Q: What does r²SCAN give for Sr3P3O10Cl (Pnma, #62)?
A: The number of 3p electrons per phosphorus atom in filled states is 1.1, the occupied P 3p band centre relative to the VBM is -5.29 eV, the number of 2p electrons per oxygen atom in filled states is 5.1, the occupied O 2p band centre relative to the VBM is -2.76 eV, the number of 3p electrons per chlorine atom in filled states is 5.8 and the occupied Cl 3p band centre relative to the VBM is -0.65 eV.

Q: What does r²SCAN give for Zr6SnTe (Pm-3)?
A: The number of 5s electrons per tellurium atom in filled states is 1.6, the DOS-weighted average of E − EF over occupied Te 5s states is -12.97 eV, the number of 5p electrons per tellurium atom in filled states is 4.2 and the DOS-weighted average of E − EF over occupied Te 5p states is -5.05 eV.

Q: What does r²SCAN give for GaCuCoTa (F-43m, #216)?
A: The number of 5d electrons per tantalum atom in filled states is 4.2, the occupied Ta 5d band centre relative to the VBM is -2.94 eV, the number of 3d electrons per cobalt atom in filled states is 7.9, the occupied Co 3d band centre relative to the VBM is -1.95 eV, the number of 3d electrons per copper atom in filled states is 9.6 and the occupied Cu 3d band centre relative to the VBM is -3.84 eV.

Task: estimate the r²SCAN+U result for RbCaTiF6 (Imma).
Answer: number of 4p electrons per rubidium atom in filled states 6.0, occupied Rb 4p band centre relative to the VBM -10.46 eV, number of 3d electrons per titanium atom in filled states 2.0, occupied Ti 3d band centre relative to the VBM -3.56 eV, number of 2p electrons per fluorine atom in filled states 5.7 and occupied F 2p band centre relative to the VBM -5.26 eV

Q: What does r²SCAN give for Fe4TaTi (F-43m, #216)?
A: The number of 3d electrons per titanium atom in filled states is 2.9, the DOS-weighted average of E − EF over occupied Ti 3d states is -2.19 eV, the number of 5d electrons per tantalum atom in filled states is 4.1, the DOS-weighted average of E − EF over occupied Ta 5d states is -2.75 eV, the number of 3d electrons per iron atom in filled states is 6.8 and the DOS-weighted average of E − EF over occupied Fe 3d states is -2.77 eV.

Task: estimate the r²SCAN result for InNb(PO4)2 (C2/m).
Answer: number of 5s electrons per indium atom in filled states 1.9, occupied In 5s band centre relative to the VBM -0.88 eV, number of 5p electrons per indium atom in filled states 0.4, occupied In 5p band centre relative to the VBM -3.44 eV, number of 4d electrons per niobium atom in filled states 2.5 and occupied Nb 4d band centre relative to the VBM -5.86 eV

Q: What does r²SCAN give for Ni4HfAs2 (P42/mnm, #136)?
A: The number of 5d electrons per hafnium atom in filled states is 3.2, the DOS-weighted average of E − EF over occupied Hf 5d states is -3.26 eV, the number of 3d electrons per nickel atom in filled states is 8.9, the DOS-weighted average of E − EF over occupied Ni 3d states is -2.11 eV, the number of 4s electrons per arsenic atom in filled states is 1.5 and the DOS-weighted average of E − EF over occupied As 4s states is -12.98 eV.

Task: estimate the r²SCAN result for β-AlBaF5.
Answer: number of 5p electrons per barium atom in filled states 5.9, occupied Ba 5p band centre relative to the VBM -8.43 eV, number of 3p electrons per aluminum atom in filled states 0.5, occupied Al 3p band centre relative to the VBM -3.24 eV, number of 2p electrons per fluorine atom in filled states 5.7 and occupied F 2p band centre relative to the VBM -1.66 eV

Task: estimate the r²SCAN result for TaNb2Ge6 (C222).
Answer: number of 4p electrons per germanium atom in filled states 2.6 and DOS-weighted average of E − EF over occupied Ge 4p states -4.13 eV

Task: estimate the r²SCAN result for ZnMg2BaGe (I4mm, #107).
Answer: number of 4p electrons per germanium atom in filled states 4.3 and DOS-weighted average of E − EF over occupied Ge 4p states -1.89 eV

Q: What does r²SCAN give for Y4Ni3Zn (Pmm2)?
A: The number of 4d electrons per yttrium atom in filled states is 2.2, the DOS-weighted average of E − EF over occupied Y 4d states is -1.83 eV, the number of 3d electrons per nickel atom in filled states is 8.9, the DOS-weighted average of E − EF over occupied Ni 3d states is -1.80 eV, the number of 3d electrons per zinc atom in filled states is 9.9 and the DOS-weighted average of E − EF over occupied Zn 3d states is -7.43 eV.

Q: What does r²SCAN give for Sn2GaInAu4 (Imma, #74)?
A: The number of 5d electrons per gold atom in filled states is 9.6, the DOS-weighted average of E − EF over occupied Au 5d states is -4.87 eV, the number of 5s electrons per indium atom in filled states is 1.5, the DOS-weighted average of E − EF over occupied In 5s states is -5.30 eV, the number of 5p electrons per indium atom in filled states is 1.9 and the DOS-weighted average of E − EF over occupied In 5p states is -3.82 eV.